α-quartz germanium(IV) oxide [#152], pair made of an O monovacancy and an interstitial H atom (V_O–H_i), charge +1, C1 symmetry, atom: the defect's H, with 1 O as neighbours
functional: r²SCAN
H...O separation to the closest acceptor toward which the O-H bond is directed: 1.88 Å
D···A distance (O–H···O, nearest acceptor faced by the bond): 2.87 Å
donor–hydrogen–acceptor angle for O–H and the nearest acceptor it faces (O): 172 degrees